Computed values

HISS predicts that H_i near a-Al₂O₃ on β-Ga₂O₃(2̄01) (4.7 Å into the amorphous Al2O3 from interface 1, bonded to 1 O at charge +1, bonded to 2 Al at charge -1, Fermi level at the VBM of β-Ga2O3, against H2 molecules) (remark: one site in one model; its depth differs with its charge; not checked against measurements) has a defect formation energy in charge state +1 of -4.71 eV.